1. CsClF2 [Pnnm], neutral vacancy on the F sublattice (V_F), 32-atom supercell: evGW0@r2SCAN theoretical gap between filled and empty levels 6.413 eV
2. FeCo5Al6 [Cmmm]: SevenNet-0 (machine-learned potential) shear modulus (Hill average) 79.31 GPa, Young's modulus (Hill average) 209.4 GPa, Poisson's ratio (Hill average) 0.320, longitudinal speed of sound in a polycrystal 7.017 km/s, transverse speed of sound in a polycrystal 3.608 km/s, elastic Debye temperature 530.9 K
3. MgCdHgS3, slab model of the (010) surface, ~8 Å slab cut parallel to the {100} planes of the tetragonal parent structure: DFT-PBEsol lattice constant a 4.109 Å, lattice constant b 17.15 Å, mean distance to the nearest neighbour 2.443 Å, height between the outermost atoms 6.552 Å
4. InGa2Te2Se [Cm], nanosheet, 2-layer-thick film: optB88-vdW electron effective mass 0.25 electron masses
5. RbCaCl3 (rubidium calcium chloride) [R3c], (11-20) facet, film 3.8 angstroms in thickness: DFT-PBEsol surface energy 0.27 J/m²
6. ZrTa2C3 [I4/mmm], (001) surface, 13.5 Å film: r2SCAN+rVV10 work function 3.74 eV
7. NbSe5 [Cmcm]: rVV10 (remark: doubtful) density of states within about 0.4 eV of the Fermi level 0.446 states/eV per atom
8. BaIrZnIn [R3m]: DFT-r2SCAN density of states within about 0.4 eV of the Fermi level 0.557 states/eV per atom
9. KNaLiRhH6 [F-43m]: DFT-HSE06 bulk modulus 37 GPa
10. Ba2LaRuO6 [R-3], F substituting for O (F_O), on 1 of 18 sublattice sites: r2SCAN+D3(BJ) (remark: not the ground state) net spin moment of the cell 8 μB, largest spin moment on one atom 1.728 μB
11. TiPd2 [I4/mmm], Sn substituting for Ti (Sn_Ti), on 1 of 9 sublattice sites: DFT (LDA) (remark: doubtful: it includes the strain energy of another functional's geometry) substitution energy 0.31 eV
12. HfRh6Si4 [P-6m2], Co substituting for Rh (Co_Rh) (5-fold site), on 1 of 18 sublattice sites: DFT-PBEsol density of states within about 0.4 eV of the Fermi level 0.419 states/eV per atom
13. TaCrAlC, (10-10) film, about 8 Å thick (on the ordered crystal's own axes), with Zr for the outermost Al: HISS density of states within about 0.2 eV of the Fermi level 0.320 states/eV per atom, spin polarisation near the Fermi level 2.21 %, largest spin moment on one atom 3.009 μB
14. Y2CuAs2 [P63/mmc]: PET-MAD-S 1.6 (machine-learned potential) shear modulus (Hill average) 49.51 GPa, Young's modulus (Hill average) 123.7 GPa, elastic constant C11 154.6 GPa, elastic constant C12 56.19 GPa, elastic constant C13 52.79 GPa, elastic constant C33 114.8 GPa
15. Mn2PtNi5 [Pbam], neutral Pt vacancy, 32-atom cell, from the pure elements: optPBE-vdW (remark: doubtful: it includes the strain energy of another functional's geometry) formation energy 1.76 eV
16. Ti6CBi2 [I4/mmm], (101) surface, 14.5 Å film: WC theoretical band gap 0.00 eV